Computed values

We ran MS1 on a neutral Mg_Co center in tetragonal Mg2CoH5 (periodic cell with 32 atoms) and found that its largest spin moment on one atom is 0.375 μB. When a Nb_Al center in intermetallic MnAl (Pm-3m) (on 1 of 16 sublattice sites) is calculated with DFT (r2SCAN), the lattice constant a is 3.045 Å, the mean distance from the doped site to its 8 nearest neighbours is 2.671 Å and the change in volume per atom is 1.380 %.